{"formula": "CH3C(C)CHC(CH2)CH3* → CH3C(C)CHC(CH)CH3* + H* on Ru(0001)", "xc": "harmonic transition-state theory on r2SCAN+rVV10//rev-vdW-DF2", "remark": "the same calculation in rev-vdW-DF2 missed its lab check on barriers", "log10 of the forward rate constant in s⁻¹ (200 °C)": 11.5, "log10 of the forward rate constant in s⁻¹ (300 °C)": 11.8, "log10 of the forward rate constant in s⁻¹ (400 °C)": 12.0, "log10 of the backward rate constant in s⁻¹ (300 °C, per site at unit coverages)": 5.4}
{"formula": "conversion of surface-bound Al(CH3)3F and MoO2F into surface-bound Al(CH3)2F and MoO2(CH3)F on Mo(110)", "xc": "harmonic transition-state theory on optB88-vdW//rev-vdW-DF2", "remark": "the same calculation in rev-vdW-DF2 missed its lab check on barriers; close to its periodic image, so may depend on the cell's size; only an estimate, as no saddle converged", "log10 of the forward rate constant in s⁻¹ (200 °C, per site at unit coverages)": 9.2, "log10 of the forward rate constant in s⁻¹ (300 °C, per site at unit coverages)": 9.6, "log10 of the forward rate constant in s⁻¹ (400 °C, per site at unit coverages)": 9.9}